Within vdW-DF-cx, BaNiSn3 in I4mm (ε_biax = +2% in the (001) plane) is found to have a volume per atom of 25.6 Å^3/atom.
Cs3KH4 in Pm-3m was studied in GGA-PBEsol, where its volume per atom equals 29.0 Å^3/atom.